compound  symmetry  case  functional  remark  result
gaseous Si(CH3)3(NHSi(OSiH3)3)  -  -  ωB97X-D3(BJ)  -  dipole moment μ 1.21 D
Cr + I system (two neutral atoms in free space)  -  lowest electronic state found, unrestricted calculation  scalar-relativistic r2SCAN  -  N↑ − N↓ at 1.5 Å separation 5; N↑ − N↓ at 1.6 Å separation 5; N↑ − N↓ at 1.8 Å separation 5; N↑ − N↓ at 2 Å separation 5; N↑ − N↓ at 2.2 Å separation 5
a-HfO2 between two TiN(001) contacts (5.2 extra O/nm²)  -  O atom (bonded to 1 Ti at 1.87 Å and 2 Hf at 2.18 to 2.20 Å; 2.8 Å from the defect's centre; 2.1 Å into the amorphous HfO2 from the electrode's outer plane) at Cl on N's site (in the electrode's outer plane) in a stack  LAK ΔSCF on r2SCAN geometries  atoms' shifts narrowly missed their lab check; one small model of the interface; the stack has a lower, rebuilt form; includes a wider rearrangement of the stack; atoms move off their sites  O 1s core-level shift (CLS) referenced to the same atom in the defect-free cell 0.54 eV
Be + C system (two neutral atoms in free space)  -  ΔE = E_pair − ΣE_atom, lowest electronic state identified  scalar-relativistic r2SCAN  not checked against measurements  interatomic potential energy U(r) at r = 0.25 Å 424.7 eV; interatomic potential energy U(r) at r = 0.3 Å 283.3 eV; interatomic potential energy U(r) at r = 0.35 Å 195.5 eV; interatomic potential energy U(r) at r = 0.4 Å 139.4 eV; interatomic potential energy U(r) at r = 0.45 Å 102.5 eV; interatomic potential energy U(r) at r = 0.5 Å 77.64 eV
amorphous HfO2 with 6.7 OH/nm²  -  tetrakis(ethylmethylamido)hafnium adsorbed on a full inhibitor layer of aniline (bound by aniline + OH* → C6H6N* + H2O; 4.2 per nm²), 1.19 nm² supercell  HSE06-D3(BJ)//r2SCAN+rVV10  not checked against measurements; crowded by its periodic images; one patch of a glass that a learned potential made  adsorption energy of the intact molecule, negative when bound -0.89 eV
gas-phase protolysis CoCp2 + HCl → CoCpCl + CpH  -  -  ωB97M-V//ωB97X-D3(BJ)  this method missed its lab check on transition metals' reaction enthalpies  molar reaction enthalpy ΔrH at T = 298 K -6.3 kJ mol⁻¹; reaction free energy ΔG at 100 °C and 1 bar -26.0 kJ mol⁻¹; reaction free energy ΔG at 200 °C and 1 bar -30.9 kJ mol⁻¹; reaction free energy ΔG at 300 °C and 1 bar -35.6 kJ mol⁻¹; reaction free energy ΔG at 400 °C and 1 bar -40.1 kJ mol⁻¹
F/RuAl(110) with 23.9 F atoms nm⁻² adsorbed on the originally clean surface  -  removal of one surface atom as RuF5(g), 1.00 nm² surface cell  rev-vdW-DF2//r2SCAN+rVV10  not checked against measurements; a rebuilt layer, which a real surface needn't reach; an upper bound; r2SCAN+rVV10's magnetism here may be an artefact  lowest removal energy found among the sites, with any ligands supplied by the surface 11.61 eV
the reaction SiFN(CH3)2* → SiN(CH3)2* + F* on Ni-terminated δ-Ni2Si(100) (axes b < a < c)  -  -  rev-vdW-DF2  this method missed its lab check  intrinsic activation energy of the surface step, from the adsorbed reactant 1.26 eV
antipolar Pbca-HfO2 with 9.38% of the host cations replaced by calcium and 4.69% of the oxygen sites left vacant to compensate  -  zero pressure, one Hf29Ca3O61 SQS  r2SCAN+rVV10  not checked against measurements  theoretical band gap Eg (counting any defect levels) 4.55 eV
a-Si3N4 with an areal density of 4.3 per nm² for NH2 and 4.3 per nm² for NH  -  butyltrihydroxysilane adsorbed, 1.16 nm² supercell  r2SCAN+rVV10  not checked against measurements; one patch of a glass that a learned potential made; the slab has a lower form  adsorption energy of the intact molecule, negative when bound -1.44 eV
Pb2ZrTiO6  R3m  interstitial Zn  DFT (r2SCAN)  a lower state may be missing  number of unpaired spins in charge state +2 0.0; number of unpaired spins in charge state +1 1; number of unpaired spins in charge state 0 0.0
BH2OC(CH3)(CHC(CH3)(O)) adsorbed on the Ir(111) surface  -  -  rev-vdW-DF2  some starts fell apart, so it may be short-lived  shortest adsorbate-to-substrate B–Ir bond distance 2.14 Å; shortest adsorbate-to-substrate H–Ir bond distance 1.68 Å; shortest adsorbate-to-substrate O–Ir bond distance 2.12 Å; shortest adsorbate-to-substrate C–Ir bond distance 2.11 Å; max. B-H bond length (adsorbate) 1.49 Å; B–O bond length in the adsorbate 1.44 Å
tantalum(III) nitride  P-6m2  freestanding 1.17 nm thick membrane with (11-20) surface orientation, made, 8 monolayers, 300 K, transport along [1-100]  RPBE on rescaled r2SCAN geometries  not checked against measurements; functionals differ widely on its moments  width-normalised Sharvin conductance GSh/W 2.37 G₀/nm; ballistic electrical conductance divided by cross-section area 0.155 ×10¹⁵ S/m²; ratio of ballistic conductance per cross-sectional area to that of the bulk 3.75; conductivity relative to bulk at the same constant relaxation time 1.79; majority-spin fraction of the ballistic conductance 57 %
wz-Zn0.67Mg0.33O with a cation-site Sr concentration of 4.17%  -  zero pressure, one Zn30Mg16Sr2O48 SQS  DFT (r2SCAN)  not checked against measurements  √(C33^D/ρ) 6.64 km/s
ion-pair production in the gas phase (e + CoCl(OH) → Co(OH)⁺ + Cl⁻ + e)  -  -  PBE0-D3(BJ)//ωB97X-D3(BJ)  not checked against measurements  thermochemical threshold Eth(0 K) 8.90 eV
low-density a-InGaZnO4 (ρ = 5.53 g/cm³)  -  In atom (bonded to 5 O; 3.25 Å from the defect) at interstitial H (charge -1; as H on metal; nearest metals Zn at 1.6 Å, Zn at 1.7 Å, Zn at 2.9 Å, Zn at 3.1 Å and In at 3.3 Å)  DFT (r2SCAN)  not checked against measurements; a learned potential made the glass; usually not the lowest form at this charge; without the cell's charged background, about 0.2 eV higher per unit of positive charge; with the core hole its sign may differ  In 1s binding energy shift without final-state effects, relative to the In average in the defect-free film 0.25 eV; initial-state ΔBE(In 1s) vs. the same atom without the defect -0.07 eV
gas-phase dissociation SiH2(NEt2) → SiH(NEt2) + H  -  -  B2GP-PLYP-D3(BJ)//ωB97X-D3(BJ)  not checked against measurements  BDE at 0 K 2.12 eV
non-crystalline In-Zn oxide of metal composition In:Zn = 2:1  -  O atom (bonded to 2 In and 2 Zn; 3.36 Å from the defect) at an O vacancy holding one H (charge +1; as H on metal; the missing O was bonded to 3 In and 1 Zn; nearest metals Zn at 1.8 Å, In at 2.1 Å, In at 2.3 Å, In at 2.6 Å and In at 3.4 Å)  DFT (r2SCAN)  such values missed their lab check; a learned potential made the glass  ¹⁷O quadrupole coupling C_Q (eQV_zz/h) 2.27 MHz; EFG tensor asymmetry 0.45
non-crystalline In–Ga–Zn oxide with [In]:[Ga]:[Zn] = 1:4:1  -  metal with a share of the trapped electrons at an O vacancy holding one H (charge -1; with two electrons trapped on metals)  r2SCAN ΔSCF  not checked against measurements; a learned potential made the glass; without the cell's charged background, about 0.2 eV higher per unit of positive charge; some sites may ionize in a larger cell; some sites include a lasting rearrangement of the glass; most sites are probably less stable than at charge +1  average Ga 2p binding energy shift for 7 sites occupied by Ga, with respect to the Ga average in the defect-free film -0.57 eV; Ga 2p CLS (min. of 7 Ga sites, site BE minus average Ga BE in the defect-free film) -1.01 eV; Eb(Ga 2p, highest of 7 Ga sites) − Eb(Ga 2p, defect-free film mean) 0.17 eV
Al(CH3)2I* → Al(CH3)2* + I* on Cu(111)  -  -  harmonic transition-state theory on RPBE//rev-vdW-DF2  no saddle was found on the path  log₁₀ of the forward rate constant kf (s⁻¹) at 200 °C 13.0; log₁₀ of the forward rate constant kf (s⁻¹) at 300 °C 13.1; log₁₀ of the forward rate constant kf (s⁻¹) at 400 °C 13.1; log10 of the reverse rate constant in s⁻¹ at 300 °C, per site at unit coverages 12.4; log10 of the reactive sticking probability at 300 °C -0.4
α-Al2O3  R-3c  C on O's site next to N on O's site, charge +1, spin 1, about C1 symmetry, nucleus: Al with 5 O at 1.85 to 2.02 Å and 1 N at 2.05 Å, 2.71 Å from the atom with the most spin  PBEsol on HSE06 geometries  the ground state is unsure  aluminum-27 nuclear quadrupole coupling eQV_zz/h 4.11 MHz; N↑ − N↓ in the atom's Voronoi cell 0.026 electrons
nickel monoaluminide  Pm-3m  freestanding 1.21 nm thick membrane with (110) surface orientation, made, thickness: 6 atomic layers, top-side adsorbate: ordered F at 8.6 atoms/nm², temperature: 300 K, transport direction: [001]  PBEsol on rescaled r2SCAN geometries  not checked against measurements  width-normalised Sharvin conductance GSh/W 14.0 G₀/nm; ballistic electrical conductance divided by cross-section area 0.893 ×10¹⁵ S/m²; ratio of ballistic conductance per cross-sectional area to that of the bulk 0.897; conductivity relative to bulk at the same constant relaxation time 0.579; ballistic conductance ratio G/G_clean (same crystallographic direction) 0.892
Cu atom adsorbed on the Al/Cu-terminated C2/m-CuAl(001) surface  -  ideal surface cut, minimum-energy termination, setting with β = 125°  RPBE + transition-state theory with r2SCAN vibrations  the same calculation in r2SCAN missed its lab check on pure metals' adatoms  base-10 logarithm of the defect diffusion coefficient (cm²/s) across [0-10] at 300 °C -9.4; log10 of the surface mass-transport diffusivity δD (cm³/s) at 100 °C across [0-10], stoichiometric crystal -31.5; log10 of the surface mass-transport diffusivity δD (cm³/s) at 300 °C across [0-10], stoichiometric crystal -23.7; log10 of the surface mass-transport diffusivity δD (cm³/s) at 400 °C across [0-10], stoichiometric crystal -21.5
decomposition of surface-bound SiCl3OH to SiCl2OH* and Cl* on Ru/Si-terminated CsCl-type RuSi (110)  -  -  RPBE//rev-vdW-DF2  the reactant is unbound in this method, so this means little  intrinsic activation energy of the surface step, from the adsorbed reactant 0.91 eV